Computed values

Crystal  System  Functional  Remark  Result
Ru(0001), with a quarter layer of O in hcp hollows (2×2)  surface Ru atom (bonded to H and 9 Ru, and to B of the adsorbate; 1.2 Å below the adsorbate-free surface's top heavy atom) beside intact adsorbed B2H6, coverage 0.99 per nm²  r²SCAN ΔSCF on r²SCAN+rVV10 geometries  its lab check passed, but had no case like this; at best metastable, as a reacted form is lower  Ru 3d5/2 BE (vs. E_F, one-point calibration to experiment) 279.62 eV; Ru 3d5/2 BE shift from the substrate signal -0.37 eV; initial-state contribution to the Ru 3d5/2 core-level shift relative to the substrate peak -0.39 eV; Ru 3d5/2 core-level shift from the substrate line (final-state part only) 0.02 eV
clean (110)-oriented RuAl surface  surface Ru atom (bonded to H, 6 Al and 4 Ru, and to C of the adsorbate; 0.1 Å above the adsorbate-free surface's top heavy atom; one of 2 alike) beside intact adsorbed NiCp2, at a coverage of 1.00/nm²  RPBE ΔSCF on r²SCAN+rVV10 geometries  its lab check passed, but had no case like this; partly dissociated, with a bond stretched by over 18%; its calibration, in a metal, may not carry over  Ru 3d5/2 BE (vs. E_F, one-point calibration to experiment) 278.80 eV